Simulation summary

- MnInP (P4/nmm, tetragonal): PBEsol+DMFT maximum long-time d-shell magnetic moment in the paramagnetic phase 0.667 Bohr magnetons, largest equal-time local magnetic moment of any d shell 1.977 Bohr magnetons, mass enhancement m*/m 1.689
- Ir6CoFe2 (P-31m, trigonal), +4.5% (0001) biaxial strain: PBEsol+DMFT maximum long-time d-shell magnetic moment in the paramagnetic phase 2.276 Bohr magnetons, largest equal-time local magnetic moment of any d shell 2.625 Bohr magnetons
- VZrS3Te (P3m1, trigonal): PBEsol+DMFT maximum long-time d-shell magnetic moment in the paramagnetic phase 1.331 Bohr magnetons, largest equal-time local magnetic moment of any d shell 2.077 Bohr magnetons, mass enhancement m*/m 2.345
- VS (P-6m2, hexagonal): PBEsol+DMFT maximum long-time d-shell magnetic moment in the paramagnetic phase 0.301 Bohr magnetons, largest equal-time local magnetic moment of any d shell 1.903 Bohr magnetons, mass enhancement m*/m 1.346
- NiCdLa4O4 (Cmmm, orthorhombic): PBEsol+DMFT maximum long-time d-shell magnetic moment in the paramagnetic phase 0.964 Bohr magnetons, largest equal-time local magnetic moment of any d shell 1.071 Bohr magnetons
- VTl3SeS3 (R3m, rhombohedral): PBEsol+DMFT maximum long-time d-shell magnetic moment in the paramagnetic phase 0.038 Bohr magnetons, largest equal-time local magnetic moment of any d shell 1.736 Bohr magnetons
- Co5Si (Amm2, orthorhombic): PBEsol+DMFT maximum long-time d-shell magnetic moment in the paramagnetic phase 0.574 Bohr magnetons, largest equal-time local magnetic moment of any d shell 1.530 Bohr magnetons, mass enhancement m*/m 1.922
- Co3ScB2 (P6/mmm, hexagonal): PBEsol+DMFT maximum long-time d-shell magnetic moment in the paramagnetic phase 0.118 Bohr magnetons, largest equal-time local magnetic moment of any d shell 1.409 Bohr magnetons, mass enhancement m*/m 1.297